DFT results

PET-OMat-S (machine-learned potential) run on monoclinic ZrSi7C5Ge3 in Pm (remark: without LO-TO splitting) finished: top zone-centre optical mode = 869 cm-1
PBE run on tetragonal ordered InP0.25As0.75 in I-42m finished: C44 = 35.16 GPa, Poisson's ratio (Voigt–Reuss–Hill average) = 0.278, Vickers hardness predicted by an empirical model = 4.009 GPa, speed of sound (longitudinal, polycrystalline) = 4.096 km s⁻¹, transverse elastic wave velocity in the polycrystal = 2.270 km s⁻¹, Debye temperature from elastic constants = 245.6 K
PBE run on tetragonal BaAg3Ga4 in P4/mmm finished: mean nearest-neighbor separation = 2.820 Å, lattice constant a = 4.667 Å, mean radius of the first coordination shell around the silver site = 2.729 Å
PBEsol run on AlGa5Se6, sheet, -1.5% biaxial strain in its plane (remark: doubtful) finished: CBM depth below vacuum = 3.67 eV